{"formula": "RhCu5", "sg": "P2/m", "xc": "r2SCAN", "longitudinal sound velocity vl (polycrystalline) [km/s]": 5.138, "transverse sound velocity vt of the polycrystalline aggregate [km/s]": 2.476, "Debye temperature (elastic) [K]": 362.5}